Computed values

clean NiSi(010) (Pnma setting, b the shortest axis), surface Si atom (bonded to 4 Ni and Si, and to N of the adsorbate; level with the adsorbate-free surface's top heavy atom) beside intact adsorbed SiH2(NMe2)2, adsorbed at a surface density of 0.89 × 10¹⁴ per cm² / PBEsol ΔSCF on r2SCAN+rVV10 geometries (remark: its lab check passed, but had no case like this; the thin slab distorts; the surface is metastable, as it has a lower form) / Fermi-referenced Si 2p3/2 XPS binding energy calibrated to a single measured peak 100.29 eV / silicon 2p3/2 core-electron binding energy shift (ΔCEBE) from the same level in the substrate 0.53 eV
Mg-substituted wurtzite ZnO (33.3% cation-site substitution), (0001) film, +2% biaxial strain, one Zn₃₂Mg₁₆O₄₈ SQS / HSE06 on r2SCAN+rVV10 geometries (remark: this method missed its lab check) / calculated bandgap (counting any defect levels) 3.3 eV
HCl + GeCl₃(OGeH₃) → GeCl₄ + GeH₃(OH) (in water), undissociated solutes at 1 mol L⁻¹ in pure water, no explicit solvent molecules / PBE0-D3(BJ)/SMD//B3LYP-D4 (remark: checked against only a few measurements) / Gibbs free energy of reaction at 25 °C -17.4 kJ/mol
gaseous Ru(MeCp)(SiH3) / ωB97X-D3(BJ) / electric dipole magnitude 1.65 D